Calculated properties

At the MVS level, the PtTa(001) surface in Pmma (9.9 Å thick) shows a work function φ of 3.9 eV.